tetragonal Lu₅CN₄ (I4/m, #87) / r2SCAN / bulk modulus K 176 GPa
hexagonal BaLa₄Si₃O₁₃ (P6₃, #173) / r2SCAN / formation energy per atom -3.54 eV per atom
orthorhombic CaAl₂Ge₂ (Pnma, #62) / r2SCAN / density ρ 3.65 g/cm³ / energy relative to competing phases 103 meV/atom / atomization energy per atom 3.78 eV per atom / D(EF) 0.05 per eV per atom
trigonal Hf₂Zr₃N₄ (P3̄m1, #164) / r2SCAN / total magnetic moment per atom 0.00 μ_B/atom
Na2NiHfO4 (P2/c) / r2SCAN+U / bulk modulus K 116 GPa
Rb3K3BaHfNb6O21 (P1) / r2SCAN / static dielectric constant ε0 43.5
rhombohedral MgSi(BO₃)₂ (R3̄, #148) / HSE06 / calculated bandgap energy 7.79 eV
orthorhombic HgIn₂Te₃Se (P2₁2₁2₁, #19) / G0W0 with spin-orbit coupling / calculated bandgap energy 0.88 eV
orthorhombic Ga₂GeSe (Pna2₁, #33), start: r²SCAN, carriers: electrons / G0W0@r2SCAN, with spin-orbit coupling where it matters, averaged at 300 K, over all directions / mean effective mass of conduction electrons from one-shot GW 0.07 m_e
monoclinic metaboric acid (Cc, #9) / r2SCAN / formation energy per atom -1.96 eV per atom [measured: HBO2 (phase not stated): formation enthalpy = -794.25 kJ/mol (298.15 K)]
orthorhombic aluminum nitride (Pmn2₁, #31), (010) facet / r2SCAN / surface formation energy 2.13 J/m²
TaOCl3 (P42/mnm) / r2SCAN+rVV10 / shear modulus 18 GPa / Young's modulus of elasticity 44 GPa
hexagonal zinc sulphide, temperature: 300 / HSE06 / HSE06 lattice thermal conductivity κ_lat in the c direction at 300 K from the phonon Boltzmann equation 36.97 W/m-K [measured: ZnS (phase not stated): thermal conductivity = 27 W/(m K) (polycrystal, CVD, multispectral grade)]
trigonal Pd₅Zn₅Sb (P3m1, #156), spin-orbit: if heavy / the Boltzmann equation for a metal (r2SCAN, scaled by Ziman's formula, with PBEsol's spin-orbit correction) / phonon-limited resistivity at 77 K from the Ziman formula (r2SCAN, including any spin-orbit correction) 3.10 μΩ·cm
NiBe2 (Fd-3m) / PBEsol / density ρ 5.15 g/cm³ / energy relative to competing phases 51 meV/atom / D(EF) 0.62 per eV per atom
triclinic NaCa₃Gd₄Ti₃Ta₄NbO₂₈ (P1, #1) / r2SCAN / formation energy per atom -3.36 eV per atom
monoclinic RuN₃F₂ (C2/m, #12) / r2SCAN+rVV10 / total magnetic moment per atom 0.00 μ_B/atom
monoclinic K₂Hf₃O₆(O₂) (P2₁/m, #11) / r2SCAN0 / ion-clamped dielectric constant 2.70 / frequency of the lowest-lying optic mode at the zone centre 66 cm^-1 / highest Γ-point phonon frequency including LO–TO splitting 977 cm^-1
CoF2 (Pa-3), temperature: 300 / HSE06 (remark: without scattering by spins) / largest eigenvalue of the κl tensor at 300 K (HSE06 + BTE) 5.24 W/m-K / HSE06-BTE average κ_lat at 300 K with no isotope scattering 5.24 W/m-K / lattice thermal conductivity κa at 300 K (Boltzmann transport, HSE06 hybrid functional) 5.24 W/m-K / lattice contribution to the thermal conductivity along b at 300 K (Boltzmann transport, HSE06 hybrid functional) 5.24 W/m-K / HSE06 lattice thermal conductivity κ_lat in the c direction at 300 K from the phonon Boltzmann equation 5.24 W/m-K
CrV2O4 (Imma) / r2SCAN+U / bulk modulus K 196 GPa
hexagonal TaTcSi (P6̄2m, #189) / r2SCAN / volume 14.6 Å3/atom
Sc7ZrO4 (R3m) / r2SCAN / calculated bandgap energy 0.00 eV
orthorhombic caesium molybdate (Pnma, #62), temperature: 300 / Boltzmann equation in PET-MAD, on a structure that the potential relaxed and DFT didn't / mean frequency-normalised phonon linewidth at 300 K from MLIP-based Boltzmann transport 66.30 %
orthorhombic CuAsTeSe (Pnma, #62), temperature: 600, bands: hse06, carriers: electrons, doping: 19 / r2SCAN's bands fitted to HSE06's (with spin-orbit coupling) / band gap used in the calculation (HSE06 with spin-orbit coupling) 0.85 eV